Simulation summary

Formula & Space group & Case & Method & Remark & Result & measured \\
\hline
Ga3ScO6 & R32 & - & r²SCAN+D3(BJ) & doubtful & hole mass (harmonic mean over directions) 1.852 m_e & - \\
WMo3S8 & P-6m2 & +1.5% uniaxial strain along [11-20], other dimensions held & GFN1-xTB (tight binding) & doubtful: it relaxed to a cell whose proportions differ from the given one's by over 8% & hole mass (harmonic mean over directions) 0.852 m_e; energy relative to the unstrained cell 1.930 meV/atom; uniaxial stress, positive in tension 2.313 GPa & - \\
Mo2SSe2Te & P3m1 & +1.5% biaxial strain in the (0001) plane & LDA & doubtful: the gap is so narrow that the bands may be inverted & hole mass (harmonic mean over directions) 0.857 m_e & - \\
AlGaAsP & Pmm2 & - & r2SCAN & - & hole mass (harmonic mean over directions) 0.246 m_e & - \\
HfSnO4 & P-3m1 & - & optB88-vdW & doubtful & hole mass (harmonic mean over directions) 3.199 m_e & - \\
Ba3ZrTi2O9 & Cmm2 & - & LAK & doubtful & hole mass (harmonic mean over directions) 1.301 m_e & - \\
Mg2Zn3O5 & R3m & - & PBEsol & - & hole mass (harmonic mean over directions) 0.716 m_e & - \\
Rb6ClBr5 & C2/m & +0.5% biaxial strain in the (100) plane & PBEsol & doubtful & hole mass (harmonic mean over directions) 1.105 m_e & - \\
Rb12IClBr10 & C2/m & at 4.5 GPa & AM05 & doubtful & hole mass (harmonic mean over directions) 1.049 m_e & - \\
GeSi7 & Amm2 & -1% biaxial strain in the (100) plane & optB86b-vdW & - & hole mass (harmonic mean over directions) 0.216 m_e & - \\
BaSrTi2O6 & Fm-3m & -2% biaxial strain in the (111) plane & PBEsol & - & hole mass (harmonic mean over directions) 1.077 m_e; energy relative to the unstrained cell 12.71 meV/atom; mean in-plane stress, positive in tension -8.266 GPa & - \\
MgHgZn2Te4 & Cm & - & PBEsol & - & hole mass (harmonic mean over directions) 0.119 m_e & - \\
RbBr2F & P4/mmm & - & PBEsol & - & hole mass (harmonic mean over directions) 1.643 m_e; elastic constant C11 27.28 GPa; elastic constant C12 8.95 GPa; elastic constant C13 6.81 GPa; elastic constant C33 101.3 GPa & - \\
Na2Cd3Se4 & P-43m & - & MS2 & - & hole mass (harmonic mean over directions) 0.379 m_e & - \\
Y2SnSiO7 & Cm & on the lattice of Y2GeSiO7 & r²SCAN+rVV10 & - & hole mass (harmonic mean over directions) 3.912 m_e & - \\
Sn2S3Se & P3m1 & +1% biaxial strain in the (0001) plane, other dimensions held & PBE+D3(BJ) & - & hole mass (harmonic mean over directions) 0.731 m_e; energy relative to the unstrained cell 1.950 meV/atom; mean in-plane stress, positive in tension 1.457 GPa & - \\
Na3LiCl4 & P-43m & - & LDA & doubtful & hole mass (harmonic mean over directions) 1.966 m_e & - \\
lutetium orthotantalate (LuTaO4) & P-4m2 & - & r2SCAN & - & hole mass (harmonic mean over directions) 1.404 m_e & - \\
protactinium(V) oxybromide (PaOBr3) & C2/m & - & rVV10 & doubtful & hole mass (harmonic mean over directions) 2.090 m_e & - \\
LiLaTi2O6 & I-42m & at 1.5 GPa & PBE & doubtful & hole mass (harmonic mean over directions) 2.334 m_e & - \\
GaAl5P6 & P3m1 & - & PBE & - & hole mass (harmonic mean over directions) 0.335 m_e & - \\
GaAlN2 & Pmn21 & +1.2% uniaxial strain along [100] & WC & - & hole mass (harmonic mean over directions) 0.563 m_e & - \\
HfWO5 & I4mm & - & PBE & doubtful & hole mass (harmonic mean over directions) 1.633 m_e & - \\
InScO3 & P3m1 & +1.2% biaxial strain in the (11-20) plane & r2SCAN & doubtful & hole mass (harmonic mean over directions) 1.335 m_e & - \\
KScHf2O6 & Amm2 & at 10 GPa & r2SCAN & - & hole mass (harmonic mean over directions) 1.695 m_e & - \\
Sr2HfTiO6 & Amm2 & - & LDA & doubtful & hole mass (harmonic mean over directions) 1.336 m_e & - \\
SnWO5 & Pmn21 & - & PBEsol & doubtful & hole mass (harmonic mean over directions) 2.297 m_e & - \\
β-quartz germanium oxide & - & - & PBEsol & doubtful & hole mass (harmonic mean over directions) 3.475 m_e & - \\
Si6GeC5 & P31m & +1.5% uniaxial strain along [11-20] & PBE & - & hole mass (harmonic mean over directions) 0.531 m_e; energy relative to the unstrained cell 2.770 meV/atom; uniaxial stress, positive in tension 5.174 GPa & - \\
tantalum(V) oxide (Ta2O5) & Cmmm & +0.5% biaxial strain in the (100) plane & PBE+rVV10L & - & hole mass (harmonic mean over directions) 2.184 m_e & - \\
MgZnCl4 & P-4m2 & +1% uniaxial strain along [110] & r²SCAN+D3(BJ) & doubtful & hole mass (harmonic mean over directions) 1.749 m_e & - \\
beta-GaSe & P63/mmc & +2.25% shear strain between [1-100] and [0001] & SCAN & - & hole mass (harmonic mean over directions) 0.262 m_e & unstrained GaSe (hexagonal, P63/mmc): hole mass = 0.8 m_e (in the basal plane) \\